WReO6 [Cmmm]
functional: revTPSS
electronic DOS in a window of about ±0.4 eV centered on the Fermi energy: 0.211 states/eV per atom

Fe2MnNi3 [C2/m, monoclinic], -0.5% (100) biaxial strain
functional: DFT-r2SCAN
electronic DOS in a window of about ±0.4 eV centered on the Fermi energy: 0.631 states/eV per atom
spin polarisation of the electronic states near the Fermi level: -45.80 %
maximum local spin moment: 3.368 μ_B

Fe2Ni9Pt [Cmmm, orthorhombic], under uniaxial strain of +1.6% in the [100] direction
functional: DFT-PBEsol
electronic DOS in a window of about ±0.4 eV centered on the Fermi energy: 1.098 states/eV per atom
spin polarisation of the electronic states near the Fermi level: -50.65 %
maximum local spin moment: 2.824 μ_B
energy difference ΔE with respect to the unstrained lattice: 2.018 meV per atom
σ_uniaxial (tensile > 0): 3.916 GPa

Y3Ga8 [Immm]
functional: rev-vdW-DF2
electronic DOS in a window of about ±0.4 eV centered on the Fermi energy: 0.294 states/eV per atom

CoNi3Si8 [Cmmm], +4.5% uniaxial strain along [010], other dimensions held
functional: DFT-PBEsol
electronic DOS in a window of about ±0.4 eV centered on the Fermi energy: 0.233 states/eV per atom
σ_uniaxial (tensile > 0): 8.646 GPa

Ta3VS10 [Pmm2], at 1 GPa
functional: DFT-PBE
electronic DOS in a window of about ±0.4 eV centered on the Fermi energy: 0.455 states/eV per atom

C5Hf8 [R-3m, rhombohedral]
functional: SCAN
remark: doubtful: the average over energy may be far from the value at the Fermi level itself, and can even change the other way
electronic DOS in a window of about ±0.4 eV centered on the Fermi energy: 0.362 states/eV per atom

CdCu3S4 [P3m1, trigonal]
functional: PBE+D3
electronic DOS in a window of about ±0.4 eV centered on the Fermi energy: 0.674 states/eV per atom

Ba3O8Ti3 [C2/m, monoclinic]
functional: DFT-PBE
electronic DOS in a window of about ±0.4 eV centered on the Fermi energy: 0.307 states/eV per atom
spin polarisation of the electronic states near the Fermi level: 44.18 %
maximum local spin moment: 0.486 μ_B

ordered WS0.75Te1.25 [Pm, monoclinic], under uniaxial strain of -1% in the [010] direction
functional: rev-vdW-DF2
electronic DOS in a window of about ±0.4 eV centered on the Fermi energy: 0.298 states/eV per atom
energy difference ΔE with respect to the unstrained lattice: 1.079 meV per atom
σ_uniaxial (tensile > 0): -1.435 GPa

Mo3N4Nb [P-6m2, hexagonal], ordering with P-6m2 symmetry, 12% of pairs unlike
functional: SCAN
electronic DOS in a window of about ±0.4 eV centered on the Fermi energy: 0.440 states/eV per atom

HfTaC2 [C2/m], P4/mmm order
functional: RPBE
electronic DOS in a window of about ±0.4 eV centered on the Fermi energy: 0.266 states/eV per atom

CoGa3 [P42/mnm]
functional: MS2
electronic DOS in a window of about ±0.4 eV centered on the Fermi energy: 0.311 states/eV per atom

Nb4Se8V [P63/mmc, hexagonal], at a pressure of 2 GPa
functional: r2SCAN+D3(BJ)
electronic DOS in a window of about ±0.4 eV centered on the Fermi energy: 0.342 states/eV per atom
spin polarisation of the electronic states near the Fermi level: 15.47 %
maximum local spin moment: 1.842 μ_B

C3Ge3HfSi5 [Pm, monoclinic]
functional: DFT (LDA)
electronic DOS in a window of about ±0.4 eV centered on the Fermi energy: 0.306 states/eV per atom

TaWTiN3 [P-62m]
functional: AM05
electronic DOS in a window of about ±0.4 eV centered on the Fermi energy: 0.155 states/eV per atom